Simulation summary

r²SCAN+rVV10 gives sphalerite-type AlN with Mg and Ta occupying 8.33% and 4.17% of the cation sublattice, respectively (0 GPa, Al42Mg4Ta2N48 quasirandom supercell, single configuration) (remark: not checked against measurements) a unit-cell dimension a of 4.413 Å.